Computed values

With r2SCAN molecular dynamics, we obtain for one impact of a neutral 50 eV Ar atom on clean Cu(111) (angle to normal: 75°, impact parameters: 1.68 Å and 0.98 Å (two top-layer Cu atoms), slab temperature: 0 K) (remark: one trajectory, not a mean) an exit angle of the reflected Ar (from the normal) of 74 degrees and a scattering angle of the reflected Ar (from its incident direction) of 31 degrees.
Calculations on one impact of a neutral 50 eV Ar atom on α-quartz SiO2(0001) with 9.7 geminal silanols per nm² after 6.3 OH per nm² were exchanged for F (at normal incidence, lateral offsets 0.42 Å from F at the top and 1.70 Å from H 0.1 Å down from the top, surface at 0 K) with r2SCAN molecular dynamics (remark: not checked against measurements; one trajectory, not a mean) yield an exit angle of the reflected Ar (from the normal) of 26 degrees and a scattering angle of the reflected Ar (from its incident direction) of 154 degrees.
Calculations on one impact of a neutral 15 eV Ar atom on clean MgO(100) surface (along the surface normal, aimed 0.1 Å off the outermost atom (O), line of flight 0.09 Å from O at the top and 0.10 Å from Mg 2.1 Å down from the top, substrate at 0 K) with r2SCAN molecular dynamics (remark: not checked against measurements; one trajectory, not a mean) yield an exit angle of the reflected Ar (from the normal) of 12 degrees and a scattering angle of the reflected Ar (from its incident direction) of 168 degrees.